Formula & Symmetry & System & Functional & Remark & Result \\
\hline
ZrMoO4(110) surface & I41/amd & slab thickness = 3.5 Å & HSE06 & - & mean nearest-neighbor separation 1.970 Å; slab thickness between the outermost nuclei 1.862 Å; separation of the closest pair of atoms 1.967 Å \\
Mg2TaPd9 & P4/mmm & H_i^×, 24-atom cell, μ_i = μ_i(pure element) & PBEsol & - & E_f -0.8 eV \\
Cm3CdO4 & Pm-3m & - & r2SCAN & not the ground state; doubtful & near-Fermi-level density of states (DOS, window half-width ≈ 0.4 eV) 0.443 states/eV per atom; spin polarization near the Fermi level -32.71 % \\
CrRh4 & - & film with its surfaces parallel to the (110) planes, ~13 Å thick ({210} of the parent cubic lattice), outermost Rh replaced by Cu & PBEsol & - & near-Fermi-level density of states (DOS, window half-width ≈ 0.2 eV) 1.153 states/eV per atom; spin polarization near the Fermi level 20.26 %; highest spin magnetic moment among all atomic sites 2.149 μ_B \\
Ni2AuCu8 & - & (001) film, about 11 Å thick (on the ordered crystal's own axes), with Li for the outermost Cu & PBEsol & - & near-Fermi-level density of states (DOS, window half-width ≈ 0.2 eV) 0.480 states/eV per atom \\
Rh3Zn2Al(010) surface & Cmmm & slab thickness = 18.9 Å & EV93 & - & near-Fermi-level density of states (DOS, window half-width ≈ 0.2 eV) 0.404 states/eV per atom \\
TiNbSi4(110) surface & F222 & slab thickness = 6.2 Å & PBEsol & - & near-Fermi-level density of states (DOS, window half-width ≈ 0.2 eV) 0.643 states/eV per atom \\
Ta4GaTe2Se2S4 & Imm2 & - & r2SCAN & - & calculated electronic band gap 0.0 eV \\
AgInSeTe & R3m & S substituting for Te, 1 in 7 & HSE06 & - & near-Fermi-level density of states (DOS, window half-width ≈ 0.4 eV) 0.163 states/eV per atom \\
Y3AgZn2 & P4/mmm & - & PBEsol & - & ΔE_f -0.4 eV per atom \\
Ti3Si5C8 & Pm & N substituting for C (site 3 of 8), 1 in 16 & HSE06 & - & substitution energy -2.0 eV \\
δ′-Ti2N & I41/amd & (101) surface, 14.9 Å film & r²SCAN+rVV10 & - & work function φ 2.9 eV \\
scheelite-type caesium pertechnetate(100) surface & I41/a & slab thickness = 9.0 Å & PBEsol & - & VBM depth below vacuum 7.3 eV \\
Sr2PdAl(11-20) surface & R3m & slab thickness = 4.4 Å & SG4 & doubtful: it includes the strain energy of another functional's geometry & surface energy σ 0.7 J/m^2 \\
La6GeAs3S2 & P-1 & - & PBEsol & - & near-Fermi-level density of states (DOS, window half-width ≈ 0.4 eV) 0.318 states/eV per atom \\
HfIr2Zn & Fm-3m & (110) surface, 6.6 Å film & vdW-DF3-opt2 & doubtful & near-Fermi-level density of states (DOS, window half-width ≈ 0.2 eV) 0.545 states/eV per atom \\